Simulation summary

Crystal & System & Theory & Remark & Quadrupole coupling C_Q of ⁶⁷Zn [MHz] & Field-gradient asymmetry η \\
\hline
amorphous InGaZnO4 & Zn atom (bonded to 4 O; 3.95 Å from the defect) at an O vacancy holding two H (charge 0; as two H on metals; the missing O was bonded to 2 In, 1 Ga and 1 Zn; nearest metals In at 2.1 Å, Zn at 2.2 Å, Ga at 2.3 Å, In at 2.6 Å and Zn at 3.0 Å) & r2SCAN & such values missed their lab check; a learned potential made the glass & 22.6 & 0.72 \\